DFT results

crystal; symmetry; case; theory; remark; result
gas-phase dissociative electron attachment e⁻ + Sb(iPr)Cl2 → Sb(iPr)Cl + Cl⁻; -; -; CCSD(T)//ωB97X-D3(BJ); not checked against measurements; 0 K thermochemical limit for the reaction -0.06 eV
cadmium-doped ZrO2, antipolar orthorhombic phase (Pbca), 6.25% of cation sites doped, 3.12% of oxygen sites vacant as compensation; -; stress-free, one quasi-random Zr30Cd2O62 cell; r²SCAN+rVV10; -; "effective coordination number of cadmium 5.4; d_mean(Cd), bond length 2.276 Å; effective coordination number of zirconium 6.7; d_mean(Zr), bond length 2.142 Å; effective coordination number of oxygen 3.4; d_mean(O), bond length 2.145 Å"
the gas-phase dissociative ionization e⁻ + GaF2Br → GaFBr + F⁺ + 2 e⁻; -; -; CCSD(T)//ωB97X-D3(BJ); not checked against measurements; 0 K thermochemical limit for the reaction 22.57 eV
the aqueous cleavage of the Si-Si bond of SiH(GeH3)(SiH3)-SiH3 (a cluster model of SiGe) by F⁻; -; 3 further explicit waters, etchant at 1 mol/L, associative path; ωB97M-V/SMD//B3LYP-D4; "this method missed its lab check; no saddle was found, so a constrained structure stands in for it"; relative Gibbs energy of TS2 (Si-Si cleavage, 25 °C, separated reactants = 0) 104.6 kJ mol⁻¹
a-SiO2 with a surface OH coverage of 4.1 per nm²; -; "tricarbonyl(trimethylenemethane)ruthenium adsorbed on a full inhibitor layer of (3-aminopropyl)triethoxysilane (bound by APTES + H* → SiC7H18NO2* + C2H6O; 1.4 per nm²), 1.45 nm² cell, gas at 10 Pa"; transition-state theory on ωB97M-V//r²SCAN+rVV10; "not checked against measurements; one patch of a glass that a learned potential made; the slab has a lower form; with estimated vibrations"; log10 θeq of the intact molecule at 250 °C, neglecting reactions -8.0
anatase-type TiO2 with Hf occupying 3 of the Ti sites in 8 formula units; -; one quasi-random cell, stress-free; DFT (LDA); "the same calculation in r2SCAN+rVV10 missed its lab check; these methods wrongly put other TiO2 phases below rutile"; energy relative to rutile -38.4 meV per formula unit
dissociation of adsorbed SiH2Br into adsorbed SiH2 and Br on Mo/Si-terminated tetragonal MoSi2(110); -; -; RPBE//rev-vdW-DF2; not checked against measurements; ΔrE for separately adsorbed species -0.47 eV
acetic acid adsorbed on Si(100)-(2×1), with one OH and one H on each dimer, and every OH on the same side of the row; -; coverage 0.85 per nm², intact; r²SCAN+rVV10; at best metastable, as a reacted form is lower in r2SCAN+rVV10; "surface deformation energy 0.15 eV; deformation energy of the adsorbate 0.07 eV; interaction energy between the distorted adsorbate and distorted surface -1.00 eV; E_ads,nl (nonlocal dispersion part of the adsorption energy) -0.21 eV"
3C-SiC; F-43m; interstitial Cr; r²SCAN with HSE06 band edges; "a lower state may be missing; a further charge may be stable"; "most positive stable charge 3 e; lowest charge state that is stable 0.00 e"
In-Ga-Zn oxide (amorphous, 1:1:4 metal atomic ratio); -; "O atom (bonded to 4 Zn; 3.27 Å from the defect) at interstitial H (charge -1; as a hydroxyl; nearest metals Zn at 2.2 Å, Zn at 2.3 Å, In at 2.5 Å, Zn at 2.7 Å and Zn at 2.9 Å)"; DFT-r2SCAN; "such values missed their lab check; a learned potential made the glass; metals trap two of the electrons, and in HSE06 such forms are almost never as stable as charge +1; includes a lasting rearrangement of the glass"; "¹⁷O quadrupolar coupling constant C_Q -1.36 MHz; EFG tensor asymmetry 0.89"
w-AlN; -; Ge on the Al site, charge 0, spin 1/2, about Cs symmetry, nucleus: Al with 4 N at 1.89 to 1.91 Å, 2.94 Å from the atom with the most spin, mean of 2 alike; DFT-HSE06; "this charge is never the stable one; the isotropic part lacks core polarization"; "²⁷Al Fermi contact coupling A_iso -10.2 MHz; b(²⁷Al) = (A∥ − A_iso)/2 1.43 MHz"
3-atom iron nucleus on the clean monoclinic HfO2(-111) surface; -; unreacted with the surface; r²SCAN+rVV10; this method missed its lab check; energy of the heaped or upright form less the flat-lying form 0.96 eV
unsupported 6-cation-layer slab model of the (11-20) surface of α-Al2O3 (corundum, R-3c); -; indexed on a 4.8 × 4.8 × 13.0 Å cell, with 1 H2O taken up on each face per 36 Å² cell; r²SCAN+rVV10; "not checked against measurements; sensitive to the arrangement of H; the k-mesh can miss a band edge"; "mean IE of the two faces 6.50 eV; EA (average of both surfaces) 1.69 eV; theoretical bandgap (counting any surface states) 4.82 eV"
gas-phase reaction LiF → Li + F; -; -; PBE0-D3(BJ); not checked against measurements; "bond dissociation energy at 298 K (as an enthalpy) 544.7 kJ mol⁻¹; ΔrS(298 K, 1 bar) 97 J/(mol K)"
the gas-phase dissociation Cu(nacnac)(CO)⁺ → Cu(CO) + nacnac⁺ (rearranged); -; nacnac: N,N'-dimethyl-2,4-pentanediiminato; ωB97M-V//ωB97X-D3(BJ); not checked against measurements; dissociation energy at 0 K 2.20 eV
elementary step Al(CH3)Cl2* + * → AlCl2* + CH3* on Mo(111); -; -; rev-vdW-DF2; this method missed its lab check; "transition-state energy relative to the adsorbed reactant 0.55 eV; ETS relative to the gas-phase reactant -2.99 eV"
gaseous Ru(cymene)(tmm); -; cymene: p-cymene, tmm: trimethylenemethane; ωB97M-V//PBE0-D3(BJ); -; multiplicity of the electronic ground state 1
isolated neutral B–Tc atom pair; -; lowest electronic state found, relative to the separate atoms; scalar-relativistic LDA; not checked against measurements; "interaction energy at a separation of 0.125 Å 9908.9 eV; interaction energy at a separation of 0.15 Å 7159.9 eV; interaction energy at a separation of 0.2 Å 4197.3 eV; interaction energy at a separation of 0.25 Å 2712.9 eV; interaction energy at a separation of 0.3 Å 1809.2 eV; interaction energy at a separation of 0.35 Å 1233.8 eV"
gaseous VI3⁻; -; anion of: vanadium triiodide; ωB97M-V//ωB97X-D3(BJ); -; multiplicity of the most stable spin state 4
NiAl; Pm-3m; randomly placed Al atoms on Ni sites, 2.8 per 100 lattice sites, or 6% of the Ni sites; r²SCAN on PBEsol geometries; -; "rough proportion of the projected density of states (PDOS) at the Fermi energy due to nickel 90 %; rough proportion of the projected density of states (PDOS) at the Fermi energy due to aluminum 10 %"
bare RuAl(110); -; "Pt atom (in C8H12Pt; bonded to 3 C, and to Al and 2 Ru of the surface) of reacted Pt(MeCp)Me3 (split into C8H12Pt (on Al and Ru), CH3 (on Al and Ru) and H (on Ru)), coverage 1.00 per nm²"; PBEsol ΔSCF on r²SCAN+rVV10 geometries; "not checked against measurements; other products may be lower; less sure for a transition metal in a compound"; core-level Pt 4f7/2 binding-energy shift (relative to Pt bonded to 8 C in gaseous Pt(MeCp)Me3, after adding the adsorbate-free surface's work function) -1.95 eV
substitutional Br on one Si site 4.5 Å below the Si-terminated IrSi(011) surface; -; axes b < a < c; rev-vdW-DF2; "this method missed its lab check on pure metals; a whole plane shifted sideways, so it may depend on the slab's size"; substitutional formation energy E_f (μ_Br from gaseous HBr minus 1/2 H2, μ_Si from bulk solid Si) 3.76 eV
an isolated pair of neutral Ni and Ta atoms; -; lowest electronic state found, spin-unrestricted; scalar-relativistic ωB97M-V; unlike r2SCAN's; "net number of unpaired spins at a separation of 0.4 Å 1; net number of unpaired spins at a separation of 0.45 Å 1"
gaseous Ni(OH)(Me-amd); -; name: (N,N'-dimethylacetamidinato)(hydroxo)nickel; PBE0-D3(BJ)//ωB97X-D3(BJ); "not checked against measurements; a ground state's spin is unsure"; adiabatic ionization energy 7.35 eV
polar Pca2₁ phase of HfO2 with 6.25 cat.% C; -; stress-free, one quasi-random Hf30C2O64 cell, lowest unconstrained path found for polarization reversal in 32 formula units; HSE06 on r²SCAN+rVV10 geometries; -; theoretical bandgap (at the transition state) 4.76 eV
Sc-substituted polar orthorhombic ZrO2 with Sc on 6.25% of cation sites and 1.56% of the O sites vacant to compensate it; -; (001) film at +1% biaxial strain, one quasi-random Zr30Sc2O63 cell; DFT-r2SCAN; not checked against measurements; "mean static relative permittivity at constant strain 26.8; film k value (static, out-of-plane, fixed strain) 28.9; ⟨ε∞⟩ 4.97; static dielectric constant along the long a axis at fixed strain 22.2; ε22^S (static) 29.1; εc at fixed strain (static, polar axis) 28.9"
layer of C6H6 adsorbed on the silicon-terminated (021) face of C49-TiSi2 (indexed with a < c < b); -; 1.9 nm² cell; rev-vdW-DF2; -; "work function for an areal density of 2.1 adsorbates per nm² 4.49 eV; layer-averaged Bader charge of the adsorbates at a surface density of 2.1 nm⁻² -0.01 e"
SiH4 adsorbed on bare β-Ga2O3(010); -; coverage 0.73 per nm², reacted: split into SiH3 (on O) and H (on Ga), 1 Si-H bond opened; HSE06-D3//r²SCAN+rVV10; "not checked against measurements; the surface is metastable, as it has a lower form; other products may be lower"; energy of reactive adsorption from the gas phase, negative for exothermic adsorption -2.43 eV
wurtzite GaN; -; Ti in an interstitial position, charge +2, spin 1, about C3v symmetry, nucleus: Ga with 4 N at 1.93 to 2.00 Å, 3.94 Å from the atom with the most spin, mean of 3 alike; PBEsol on HSE06 geometries; the isotropic part lacks core polarization; "⁶⁹Ga isotropic hyperfine coupling -1.53 MHz; Ga-69 dipolar hyperfine constant A_dip (A∥ = A_iso + 2A_dip) -0.27 MHz"
the 180° domain wall on (10-10) in wurtzite Ga0.583Y0.417N; -; the zigzag inversion boundary IDB*, one random arrangement of 216 sites; r²SCAN+rVV10; -; "mean bond distance around Ga atoms in the domain interior 1.988 Å; mean bond distance around Y atoms in the domain interior 2.271 Å; Ga mean bond length (domain wall) 1.981 Å; Y mean bond length (domain wall) 2.274 Å"
the aqueous equilibrium [In(H2O)6]³⁺ + C3H3N2⁻ ⇌ [In(C3H4N2)(OH)(H2O)4]²⁺ + H2O; -; ligand, in any protonation state: imidazole; PBE0-D3(BJ)/SMD//B3LYP-D4 with no outer waters; "the same calculation in ωB97M-V/SMD missed its lab check; the method's mean absolute error on like measurements is 8.8 log units"; log10 of the association constant at 25 °C 25.1
single In atom on free-standing monolayer 1H-MoTe2 with one Te of the top layer substituted by O; -; -; r²SCAN+rVV10; this method missed its lab check; "binding strength at the deepest site, measured from the isolated atom (positive if bound) 2.08 eV; ΔETS for atom permeation, referenced to the gas-phase atom 1.33 eV; lowest-energy-site energy with respect to bulk indium 0.56 eV; energy at the through-sheet saddle point with respect to bulk indium 3.98 eV; energy of the most strongly bound site measured from the adatom state on the pristine sheet -0.82 eV; energy at the top of the pass-through path measured from the adatom state on the pristine monolayer 2.60 eV"